First-principles data

MACE-MPA-0 (machine-learned potential) gives Mg incorporated on the Ti sublattice (MgTi) (site 3 of 3) in trigonal HfTi₃Al₂C₂ (P3m1) (sublattice concentration 1/12) an energy of substitution of 2.12 eV.

HSE06 gives Au incorporated on the In sublattice (AuIn) in chalcopyrite silver indium disulfide (I4̄2d) (sublattice concentration 1/8) (remark: doubtful: it includes the strain energy of another functional's geometry) an energy of substitution of 3.84 eV.

MACE-MPA-0 (machine-learned potential) gives orthorhombic Ba₂Cu₃O₅ (Cmmm) an arithmetic mean of the Voigt and Reuss shear moduli of 46.08 GPa, a Hill-averaged Young's modulus of 118.1 GPa, a Hill-averaged Poisson ratio of 0.281, a longitudinal wave speed c_L in a polycrystal of 5.097 km/s, a transverse acoustic velocity v_T in polycrystalline form of 2.812 km/s and a θ_D from elastic constants of 373.9 K.

PBEsol gives Ag incorporated on the In sublattice (AgIn) (9-fold site) in monoclinic Sr₂In₃ (C2/m) (sublattice concentration 1/18) a N(E) within ~0.4 eV of E_F of 0.742 states/eV per atom.

r²SCAN+rVV10 predicts that Cr substituting for V in V2W (I4/mmm) (1 in 18) has a N(E) within ~0.4 eV of E_F of 1.120 states/eV per atom.

PBEsol predicts that monoclinic MgZn₂In₂O₆ (Cm) has an effective mass of electrons of 0.17 m_0.

vdW-DF-cx predicts that a neutral In vacancy in InTeI (C2/m) (36-atom cell, from the pure elements) (remark: doubtful: it includes the strain energy of another functional's geometry) has a ΔE_f of 2.68 eV.

PBEsol predicts that a (101̄0) slab of rhombohedral V₃Mo₃Sb₂ (R32) (10.1 Å thick film) has a N(E) within ~0.2 eV of E_F of 0.872 states/eV per atom.

r2SCAN predicts that Si incorporated on the Ga sublattice (SiGa) in orthorhombic AuGa (Pnma) (Si doping level: 12.5%) has a lattice constant a of 6.305 Å, a length of lattice vector b of 3.556 Å, a c lattice constant of 6.305 Å, an average nearest-neighbor distance at the 8-coordinate dopant site of 2.714 Å and a volumetric strain based on volume per atom of -0.397 %.

HISS gives a (110) slab of monoclinic KCuH₂ (C2/m) (16.6 Å thick film) (remark: doubtful: it includes the strain energy of another functional's geometry) a surface energy γ of 0.37 J m-2.

r²SCAN+rVV10 gives a neutral vacant Br site (VBr) (site 2 of 2) in hexagonal manganese dibromide (P6₃mc) (periodic cell with 24 atoms) an average displacement of first-nearest-neighbor atoms away from the defect site of 0.434 Å and a largest displacement magnitude among host-lattice atoms of 0.505 Å.

HISS gives a (101) slab of tetragonal Y₄ScS₄ (I4/m) (9.1 Å thick film) a calculated energy band gap of 0.00 eV.

rMS-RPBEl gives a neutral vacant Mg site (VMg) in cubic Mg₂HfO₄ (Fd3̄m) (periodic cell with 28 atoms) a calculated largest gap near E_F of 3.953 eV and a calculated occupied-unoccupied gap of 0.167 eV.

HSE06 gives a neutral vacant Pd site (VPd) in 1T-palladium diselenide (selenium-rich, 27 atoms/cell) (remark: doubtful: it includes the strain energy of another functional's geometry) a ΔE_f of 2.12 eV.

TM predicts that a sheet of Zr3S2Se4 (C2/m) (3 layers) has a calculated min. direct gap of 0.772 eV.

HISS predicts that a two-dimensional crystal of monoclinic Hf₃PtSe₈ (C2/m) (layer number N = 1) has a calculated min. direct gap of 1.565 eV.

MACE-MPA-0 (machine-learned potential) predicts that tetragonal Ba₃SrAu₈Al₄Sn₄ (I4mm) has a formation energy from the elements of -0.62 eV atom⁻¹.

LDA gives a (100) slab of scandium orthoaluminate perovskite (Pnma) (7.8 Å thick film) an ionization potential (IP) of 6.77 eV.

r²SCAN+rVV10 predicts that Ti15In6BiAs2 (Fmmm) has a N(E) within ~0.4 eV of E_F of 0.794 states/eV per atom.

LDA gives Br incorporated on the Te sublattice (BrTe) (next to 3 Sc) in trigonal Sc₂GeSb₂Te₇ (P3̄m1) (sublattice concentration 1/21) (remark: doubtful: it includes the strain energy of another functional's geometry) an energy of substitution of -0.76 eV.

r²SCAN+rVV10 gives a (101̄0) slab of trigonal barium cuprate (P3₁21) (11.4 Å thick film) a surface energy γ of 0.92 J m-2.

PBEsol predicts that orthorhombic Sc₂Cu₂Sn (Cmmm) has an average volume per atom of 17.7 Å3/atom.

r2SCAN gives a (010) slab of orthorhombic SrMgH₄ (Cmc2₁) (6.6 Å thick film) a surface energy γ of 0.36 J m-2.

PBEsol gives Pd4Cu3Sn2 (C2/m) a frequency of the lowest Γ-point optical mode (negative values denote imaginary frequencies) of 61.91 cm⁻¹.